crystal, case, functional, remark, energy relative to the bulk rutile (P42/mnm) phase [meV per cation], energy of the crystal that it was cut from relative to the bulk rutile (P42/mnm) phase [meV per cation]
a free-standing (110) film of 10 cation layers cut from anatase (I41/amd) TiO2, bare, r2SCAN on r2SCAN+rVV10 geometries, not checked against measurements; these methods wrongly put other TiO2 phases below rutile, 377.0, -42.5